Simulation summary

Calculations on oxygen at the Σ13 (320) symmetric tilt boundary about the [001] axis in fcc copper (interstitial solute, N/A = 4.34 nm⁻²) with PBEsol + Landauer transport (remark: the same calculation in r2SCAN missed its lab check on pure metals' clean boundaries; the solute changed the boundary's structure; may not be converged) yield a solute-induced increase in specific grain boundary resistance of 0.598 fΩ m², a RA product of 0.714 fΩ m², an average reflection probability R of 45.4 % and a conductance per area from the Landauer formula of 0.6369 ×10¹⁵ S/m².

Calculations on Sn_Ni substitution at the Σ3 (112)[1-10] STGB in CsCl-type NiAl (number of solute atoms per unit GB area = 1.24 nm⁻²) with LAK + Landauer transport (remark: the same calculation in r2SCAN missed its lab check on pure metals' clean boundaries; may not be converged) yield a solute-induced increase in specific grain boundary resistance of 0.063 fΩ m², a RA product of 0.369 fΩ m², an average reflection probability R of 27.8 % and a conductance per area from the Landauer formula of 0.7543 ×10¹⁵ S/m².

Calculations on bcc Mo asymmetric Σ75 (3 -4 0)/(2 -11 10) GB, 52.2° misorientation, with interstitial O (position 73 in the MLIP stability order of 142 sites (most stable = 1), coverage of 0.67 solute atoms per nm²) with r2SCAN + Landauer transport (remark: this method missed its lab check on pure metals' clean boundaries) yield a solute-induced increase in specific grain boundary resistance of 0.052 fΩ m², a RA product of 0.997 fΩ m², a R̄ (incident from (3 -4 0) grain) of 54.3 %, a R̄ (incident from (2 -11 10) grain) of 53.6 % and a conductance per area from the Landauer formula of 0.5418 ×10¹⁵ S/m².

Calculations on Cu_Al substitution at the Σ3 (111)[1-10] STGB in CsCl-type RuAl (number of solute atoms per unit GB area = 6.49 nm⁻²) with LAK + Landauer transport (remark: the same calculation in r2SCAN missed its lab check on pure metals' clean boundaries; may not be converged) yield a solute-induced increase in specific grain boundary resistance of -0.46 fΩ m², a RA product of 1.06 fΩ m², an average reflection probability R of 59.6 % and a conductance per area from the Landauer formula of 0.5602 ×10¹⁵ S/m².